Sr3Fe2O4Cl2 (I4/mmm), neutral vacant iron site (Va_Fe), supercell of 33 atoms by r2SCAN meta-GGA -> DOS near E_F (about ±0.4 eV) 0.139 states/eV per atom, spin polarisation near the Fermi level -9.92 %, total magnetic moment per cell 18.63 Bohr magnetons, maximum local spin moment 3.389 Bohr magnetons
Nb4V3MoCr16 (P-43m) by DFT (PBEsol) -> DOS near E_F (about ±0.4 eV) 1.223 states/eV per atom, enthalpy of mixing ΔH_mix from the F-43m end members NbVCr4 and NbMoCr4 0.180 meV atom⁻¹
CrAu2 (I4/mmm), neutral Au-on-Cr antisite, 24-atom cell by OFR2 -> DOS near E_F (about ±0.4 eV) 0.582 states/eV per atom, spin polarisation near the Fermi level 13.42 %, total magnetic moment per cell 3.981 Bohr magnetons, maximum local spin moment 3.645 Bohr magnetons
Sc4P3Te (P63/mmc), neutral Te interstitial, 48-atom cell by DFT (PBEsol) -> DOS near E_F (about ±0.4 eV) 0.290 states/eV per atom
Ni4Cu (C2/m) by DFT (PBEsol) (remark: doubtful: it relaxed to a cell whose proportions differ from the given one's by over 8%) -> DOS near E_F (about ±0.4 eV) 1.413 states/eV per atom, spin polarisation near the Fermi level -55.17 %, Hill shear modulus 93.94 GPa, Hill-averaged Young's modulus 246.3 GPa, maximum local spin moment 0.603 Bohr magnetons, Poisson's ratio (Hill) 0.311
Sr2IrCoSi2 (P-4m2) by AM05 -> DOS near E_F (about ±0.4 eV) 0.551 states/eV per atom
HfTi4NbN6 (P4mm), V substituting for Hf, 1 in 4 by HSE06 hybrid DFT -> DOS near E_F (about ±0.4 eV) 0.309 states/eV per atom
Ge5Si2C (Cmm2), neutral C vacancy, 32-atom cell by GFN1-xTB (tight binding) (remark: doubtful: a label or description may not fit the structure that was computed) -> DOS near E_F (about ±0.4 eV) 0.359 states/eV per atom